Calculated properties

[PET-OMAD-S (machine-learned potential)] AlGa6ScN8 [P-42m] (remark: without LO-TO splitting): highest-frequency Γ mode without LO–TO splitting = 732 1/cm
[HSE06 hybrid DFT] AgTiZr [P4/nmm] (remark: without LO-TO splitting): highest-frequency Γ mode without LO–TO splitting = 303 1/cm
[r2SCAN meta-GGA] Sc2MgC [R-3m], using the MgSc2O cell parameters (remark: without LO-TO splitting): highest-frequency Γ mode without LO–TO splitting = 535 1/cm
[HSE06 hybrid DFT] RhCoP [P4/nmm] (remark: without LO-TO splitting): highest-frequency Γ mode without LO–TO splitting = 494 1/cm